formula & space group & method & result \\
\hline
intermetallic La3Rh2Ga9 & Immm & DFT-r2SCAN & ε2 at 3 eV excluding the intraband (Drude) term 15; ε2 at 5 eV excluding the intraband (Drude) term 10 \\
GdCrF6 & R-3 & r2SCAN+U & Vzz(Gd) -2.16 ×10²¹ V/m²; electric field gradient asymmetry η at the gadolinium nucleus 0.00; Gd quadrupolar coupling constant CQ (absolute value) 66.2 MHz; highest Gd NQR frequency 33.1 MHz; Vzz(Cr) -0.179 ×10²¹ V/m²; electric field gradient asymmetry η at the chromium nucleus 0.00 \\